The (100) surface of Rb2PdH4 [P42/mnm] (14.5 Å film) was studied in AM05, where its E_vac − E_CBM equals 1.07 eV.